DFT results

[ωB97X-D3(BJ)] gas-phase ligand exchange Ir(hfac)(CO)2 + BH3 → IrH(CO)2 + BH2OC(CF3)(CHC(CF3)(O)), hfac: hexafluoroacetylacetonate: bond length r(Ir–O) (reactant 1, reacting bond) = 2.05 Å, Mayer bond order of the reacting Ir-O bond in the first reactant = 0.88, Hirshfeld stockholder charge of the first reactant's iridium atom = 0.10 e, B–H interatomic distance for the bond undergoing reaction in the second reactant = 1.20 Å, Mayer bond order of the second reactant's reacting boron–hydrogen bond = 0.98, q(B) (Hirshfeld, second reactant) = 0.18 e